Computed values

the PbTl4Te3 (1 1 0) surface (space group I4/mcm, tetragonal) was studied in DFT (r2SCAN), where its surface energy equals 0.18 J/m2. Within DFT (r2SCAN), Fe3ZrGe2 (space group Pnma, orthorhombic) is found to have a bulk modulus of 138 GPa. Within r²SCAN+rVV10, the PrGeBi (1 3 1) surface (space group Cmcm, orthorhombic) is found to have a work function of 3.88 eV. anti-K2NiF4-type Bi2Ba4O was studied in DFT (r2SCAN), where its bulk modulus equals 35 GPa. Within r²SCAN, against HSE06's band edges, Rh on Ge's site in In4GeS4 (space group Pa-3) is found to have a defect's donor level, below the conduction-band bottom of 0.98 eV and a defect's deepest level, from the nearer band edge of 0.98 eV. SnIn2ZnO6 (space group R3, rhombohedral) was studied in r²SCAN+rVV10, where its bulk modulus equals 172 GPa. Within r²SCAN+U, the Mg interstitial in Fe4La2Ba6O15 (space group Cc, monoclinic) (remark: with the framework broken) is found to have a binding energy of one added Mg atom of -0.10 eV. MnCo5Ga4 (space group P4/mmm) was studied in DFT (r2SCAN), where its net magnetic moment equals 0.48 μB/atom.